Simulation summary

Q: What does HSE06 give for BaCdO2 in Pnma?
A: The calculated smallest valence-to-conduction band separation at the same k-point is 2.37 eV and the calculated band gap including spin-orbit coupling is 2.26 eV.

Task: estimate the TASK result for Ti₄BaO₉ in Pmmn.
Answer: calculated E_g^dir − E_g (TASK) 0.23 eV

Task: estimate the PBEsol result for Ta₂TiSe₄ in C2/m.
Answer: E_form -0.92 eV atom⁻¹

Q: What does r²SCAN give for TaHf₃N in Pm3̄m?
A: The E_form is -0.76 eV atom⁻¹.

Task: estimate the the study of doping limits (r2SCAN, against HSE06's band edges) result for LaBi3S6 in P21/m.
Answer: p-type doping limit above the VBM 0.59 eV, n-type doping limit below the CBM 0.44 eV and higher of the two doping limits, each measured into the gap from its band edge 0.59 eV

Q: What does r²SCAN give for Al₂Ir₃Ta in P3̄m1?
A: The maximum magnetic moment on an individual atom is 0.58 μB, the volume magnetization μ_0M is 0.26 T, the absolute DOS spin polarization at E_F is 81 % and the magnetic energy difference ΔE = E_other − E_FM (lowest-energy other order) is 24 meV per magnetic atom.

Task: estimate the r²SCAN result for pentlandite Co₉S₈ (remark: the magnetic order is undecided).
Answer: maximum magnetic moment on an individual atom 0.29 μB, volume magnetization μ_0M 0.00 T, absolute DOS spin polarization at E_F 0.00 % and magnetic energy difference ΔE = E_other − E_FM (lowest-energy other order) -0.4 meV per magnetic atom

Q: What does r²SCAN give for ZnNi₅Fe₄ in C2/m?
A: The E_form is -0.10 eV atom⁻¹.

Task: estimate the r²SCAN result for the (31-1) surface of Zn2Si2Sb3P in C2 (remark: may be polar).
Answer: γ_surf 0.71 J/m²

Q: What does r²SCAN give for a GeS₂(101) slab in I4̄2d?
A: The γ_surf is 0.55 J/m².

Task: estimate the r²SCAN result for an InNi₂Tb₂(061) slab in Cmmm (treated as non-magnetic).
Answer: work function φ 3.43 eV

Q: What does r2SCAN+D4 give for Bi4Se3 in R-3m?
A: The D_calc is 8.16 g/cm^3, the energy above the convex hull of competing phases is 9 meV atom⁻¹ and the density of states at the Fermi level is 0.09 per eV per atom.